First-principles data

| Formula | Symmetry | Case | Theory | Remark | Result |
|---|---|---|---|---|---|
| 4H-SiC | - | oxygen-gallium pair (Oᵢ–Ga_Si), 4H polytype, charge 0, Cs symmetry, local vibrational mode: the highest of 2, mainly a stretch of C-O | r2SCAN meta-GGA | - | harmonic ¹⁶O → ¹⁸O isotope shift for the defect O atom -31.8 cm⁻¹; harmonic wavenumber shift on replacing ¹²C with ¹³C at a neighboring site 1.36 Å from the defect O atom -26.1 cm⁻¹ |
| ZB InP | - | vacancy-silicon pair (V_In–Si_In), charge -1, C1 symmetry, local vibrational mode: the highest of 7, mainly a stretch of P-Si | r2SCAN meta-GGA | a nearby empty level may soften the modes too much | ²⁸Si→³⁰Si isotope shift of the harmonic frequency for the defect's Si atom -9.2 cm⁻¹ |
| α-quartz SiO₂ | P3₂21 | zirconium-aluminum pair (Zr_Si–Al_Si), charge 0, C1 symmetry, local vibrational mode: the only one, mostly of atoms other than the defect's Al, in a phonon gap | r2SCAN meta-GGA | its lab check passed, but had no case like this | Δω_harm (¹⁶O → ¹⁸O at an O site 1.75 Å from the defect Al) -36.3 cm⁻¹ |
| bixbyite In₂O₃ | Ia3̄ | oxygen-silicon pair (Oᵢ–Si_In), charge +1, C1 symmetry, local vibrational mode: the 5th highest of 5 found about its light atoms | r2SCAN meta-GGA | its lab check passed, but had no case like this; may lie within the host's longitudinal optical band | ²⁸Si→³⁰Si isotope shift of the harmonic frequency for the defect's Si atom -0.8 cm⁻¹; harmonic ¹⁶O → ¹⁸O isotope shift for the defect O atom -3.1 cm⁻¹ |
| α-Al₂O₃ | - | carbon-carbon pair (C_Al–C_Al), charge -2, Ci symmetry, local vibrational mode: the 3rd highest of 5, shared by the defect's C and C | r2SCAN meta-GGA | its lab check passed, but had no case like this | change in harmonic wavenumber when both of the defect's carbon-12 atoms are replaced by carbon-13 -34.1 cm⁻¹ |
| wurtzite GaN | P6₃mc | nitrogen antisite on the gallium site (N_Ga), charge +3, Cs symmetry, local vibrational mode: the 6th highest of 6, mostly of atoms other than the defect's N, in a phonon gap | r2SCAN meta-GGA | its lab check passed, but had no case like this | ν_harm(¹⁵N) − ν_harm(¹⁴N) for isotopic substitution of the defect N -0.5 cm⁻¹ |
| molybdenite (MoS₂) | P6₃/mmc | nitrogen-chlorine pair (N_S–Cl_S), 2H polytype, at the measured lattice, charge -1, Cs symmetry, local vibrational mode: the 3rd highest of 4 | r2SCAN meta-GGA | - | ν_harm(¹⁵N) − ν_harm(¹⁴N) for isotopic substitution of the defect N -15.7 cm⁻¹ |
| w-AlN | - | nitrogen-sulfur pair (Nᵢ–S_N), charge 0, Cs symmetry, local vibrational mode: the 2nd highest of 2 | r2SCAN meta-GGA | may lie within the host's longitudinal optical band | ν_harm(¹⁵N) − ν_harm(¹⁴N) for isotopic substitution of the defect N -20.0 cm⁻¹ |